Computed values

[DFT-r2SCAN] Al3As2Sb (I-4m2), under biaxial strain of +1.5% in the (110) plane: strain normal to the (110) plane = -1.431 %
[DFT-r2SCAN] IrSiTe (P21/c): volume = 19.4 Å³/atom
[DFT-HSE06] Mg2HgZn2Te5 (R3m), at 0.5 GPa: lowest optical phonon at the zone centre (negative if imaginary) = 19.19 cm⁻¹
[DFT-PBEsol] Li2Sc2STe3 (C2): lowest optical phonon at the zone centre (negative if imaginary) = 43.36 cm⁻¹, mean electronic relative permittivity = 5.965, long-wavelength refractive index (mean over directions) = 2.442
[DFT-PBEsol] chalcostibite CuSbS2 (Pnma), +2.4% [100] uniaxial strain: energy relative to the unstrained cell = 3.405 meV/atom, uniaxial stress, positive in tension = 2.276 GPa
[DFT-PBEsol] AlB2-type MgB2 (P6/mmm), [1-100], [11-20] shear strain component = +3%: density of states within about 0.2 eV of the Fermi level = 0.232 states/eV per atom, mean Fermi velocity = 8.449 10⁵ m/s, energy relative to the unstrained cell = 4.826 meV/atom, shear stress = 5.419 GPa
[SG4] α-WP2, +1.5% [100] uniaxial strain: density of states within about 0.2 eV of the Fermi level = 0.288 states/eV per atom, energy relative to the unstrained cell = 4.083 meV/atom, uniaxial stress, positive in tension = 5.963 GPa
[optB88-vdW] Au3Cu2 (C2/m): density of states within about 0.4 eV of the Fermi level = 0.286 states/eV per atom